At the WC level, ordered CdSe$_{0.5}$Te$_{0.5}$ in P4/nmm, No. 129 shows a density of states within about 0.2 eV of the Fermi energy of 0.329 states/eV per atom. According to HSE06, Zr$_{2}$InMg in P4/mmm, No. 123 (on the lattice of Zr2InAl) has a density of states within about 0.2 eV of the Fermi energy of 0.721 states/eV per atom and a ⟨v$_{F}$⟩ of 3.820 10⁵ m/s. According to r²SCAN+D3(BJ)-ATM, beta-lithium aluminide in Fd$\bar{3}$m, No. 227 (+0.75% biaxial strain in the (110) plane) has a density of states within about 0.2 eV of the Fermi energy of 0.153 states/eV per atom, a ⟨v$_{F}$⟩ of 5.258 10⁵ m/s, a direction-averaged ω$_{p}$ of 2.590 eV, a (ρλ)_avg over directions of 41.91 10⁻¹⁶ Ω m², an E(ε) − E(0) of 0.731 meV/atom and a mean in-plane stress σ$_{∥}$ (positive = tensile) of 0.982 GPa. According to HSEsol+SOC, ZrAuCu2 in Pmm2 has a density of states within about 0.2 eV of the Fermi energy of 0.448 states/eV per atom and a ⟨v$_{F}$⟩ of 5.461 10⁵ m/s. At the r²SCAN-L level, MgScAu2Si2 in P-6m2 shows a density of states within about 0.2 eV of the Fermi energy of 0.337 states/eV per atom. At the r2SCAN level, SrLaPd$_{2}$ in P4/mmm, No. 123 shows a density of states within about 0.2 eV of the Fermi energy of 0.485 states/eV per atom, a direction-averaged ω$_{p}$ of 4.327 eV, an intraband plasma frequency ω$_{p}$ (E ∥ ab) of 4.393 eV, a bare c-axis plasma frequency ω$_{p}$,c of 4.192 eV, a (ρλ)_avg over directions of 17.35 10⁻¹⁶ Ω m² and an in-plane ρ$_{0}$ × λ (⊥ c) of 17.45 10⁻¹⁶ Ω m². At the vdW-DF3-opt1 level, AuBiOTe in Cmme, No. 67 (at 4.5 GPa) shows a density of states within about 0.2 eV of the Fermi energy of 0.019 states/eV per atom. At the SG4 level, ordered Ba$_{0.5}$Sr$_{0.5}$ in Cmmm, No. 65 shows a density of states within about 0.2 eV of the Fermi energy of 1.130 states/eV per atom, a ⟨v$_{F}$⟩ of 3.138 10⁵ m/s, a direction-averaged ω$_{p}$ of 2.577 eV and a (ρλ)_avg over directions of 28.82 10⁻¹⁶ Ω m². At the PBEsol level, Ga2Sb in P63/mmc (+2.4% uniaxial strain along [0001], other dimensions held) shows a density of states within about 0.2 eV of the Fermi energy of 0.400 states/eV per atom and a σ (uniaxial, tension positive) of 1.913 GPa. According to r2SCAN, full-Heusler FeCo$_{2}$Sn has a density of states within about 0.2 eV of the Fermi energy of 0.145 states/eV per atom, a spin polarisation in the vicinity of the Fermi level of 97.76 % and a largest single-site spin moment (m$_{max}$) of 3.206 Bohr magnetons. At the r2SCAN level, Z-phase TaCrN in P4/nmm (-1.5% biaxial strain in the (001) plane) shows a density of states within about 0.2 eV of the Fermi energy of 0.324 states/eV per atom, an E(ε) − E(0) of 13.32 meV/atom and a mean in-plane stress σ$_{∥}$ (positive = tensile) of -13.20 GPa. According to optB88-vdW, ScTiAg$_{4}$Al$_{2}$ in P4/mmm, No. 123 has a density of states within about 0.2 eV of the Fermi energy of 0.361 states/eV per atom. At the MS-PBEl level, Mg$_{2}$RuGa$_{3}$ in R$\bar{3}$m, No. 166 (-3% biaxial strain in the (0001) plane) shows a density of states within about 0.2 eV of the Fermi energy of 0.343 states/eV per atom, an E(ε) − E(0) of 22.41 meV/atom and a mean in-plane stress σ$_{∥}$ (positive = tensile) of -7.691 GPa. According to rMS-RPBEl, MgLuZn in P-62m has a density of states within about 0.2 eV of the Fermi energy of 0.637 states/eV per atom. At the WC level, TiVN in P3m1, No. 156 shows a density of states within about 0.2 eV of the Fermi energy of 0.417 states/eV per atom and a ⟨v$_{F}$⟩ of 2.178 10⁵ m/s. At the r2SCAN level, SrAuIn$_{2}$Ge in I4mm, No. 107 shows a density of states within about 0.2 eV of the Fermi energy of 0.232 states/eV per atom. At the MS-PBEl level, SrAu$_{2}$ in Fd$\bar{3}$m, No. 227 shows a density of states within about 0.2 eV of the Fermi energy of 0.633 states/eV per atom. According to r2SCAN, CaScB$_{4}$ in P6/mmm, No. 191 has a density of states within about 0.2 eV of the Fermi energy of 0.194 states/eV per atom, a direction-averaged ω$_{p}$ of 3.945 eV, an intraband plasma frequency ω$_{p}$ (E ∥ ab) of 4.739 eV, a bare c-axis plasma frequency ω$_{p}$,c of 1.330 eV, a (ρλ)_avg over directions of 19.72 10⁻¹⁶ Ω m² and an in-plane ρ$_{0}$ × λ (⊥ c) of 13.75 10⁻¹⁶ Ω m². At the HSE06 level, Sn$_{2}$Cd$_{2}$SeTe$_{3}$ in R3m, No. 160 (on the lattice of Sn2Ge2SeTe3) shows a density of states within about 0.2 eV of the Fermi energy of 0.130 states/eV per atom. According to r²SCAN+rVV10, RuNi in R$\bar{3}$m, No. 166 has a density of states within about 0.2 eV of the Fermi energy of 1.196 states/eV per atom and a ⟨v$_{F}$⟩ of 4.028 10⁵ m/s. According to LDA (VWN), MnSe$_{2}$ (manganese diselenide) in P$\bar{3}$m1, No. 164 (on the lattice of MnS2) has a density of states within about 0.2 eV of the Fermi energy of 0.647 states/eV per atom, a ⟨v$_{F}$⟩ of 3.318 10⁵ m/s, a spin polarisation in the vicinity of the Fermi level of -31.70 % and a largest single-site spin moment (m$_{max}$) of 2.286 Bohr magnetons. In the lab, unstrained MnSe2 (cubic, Pa-3) shows an ordered moment of 5 μB (for Mn, 4.2 K). At the WC level, Ba$_{2}$Mg$_{3}$Ge in R$\bar{3}$m, No. 166 shows a density of states within about 0.2 eV of the Fermi energy of 0.693 states/eV per atom. At the mBEEF level, TiPtRhZn in I$\bar{4}$m2, No. 119 shows a density of states within about 0.2 eV of the Fermi energy of 0.325 states/eV per atom and a ⟨v$_{F}$⟩ of 6.219 10⁵ m/s. At the PBEsol level, Au$_{2}$AgSn$_{2}$ in P$\bar{3}$m1, No. 164 (on the lattice of Pd2AgSn2) (remark: doubtful) shows a density of states within about 0.2 eV of the Fermi energy of 0.334 states/eV per atom.